Task: estimate the GGA-PBE result for BaCoSnS4 (I-4, No. 82) (lattice parameters set to BaCoSnSe4 values).
Answer: largest local spin magnetic moment μ_spin 2.262 μ_B

Task: estimate the GGA-PBE result for rutile-type FeF2 (+2% uniaxial deformation along [100], cell otherwise fixed).
Answer: largest local spin magnetic moment μ_spin 3.609 μ_B, elastic strain energy 1.196 meV/atom and applied uniaxial stress (σ > 0 for tension) 2.243 GPa
In experiments on unstrained FeF2 (P42/mnm), the ordered moment is 4 μB (for Fe, 23 K).